Computed values

Formula, Space group, Functional, Remark, Highest Γ-point phonon frequency [cm^-1]
InCuSrTe₃, "P2₁/m, #11", r2SCAN+rVV10, without LO-TO splitting, 176
MnGeO, "P1, #1", r2SCAN meta-GGA, has imaginary modes; without LO-TO splitting, 482
magnesium gallium selenide, "R-3m, #166", r2SCAN+rVV10, without LO-TO splitting, 329
Ta4CN, C2/m, r2SCAN meta-GGA, without LO-TO splitting, 663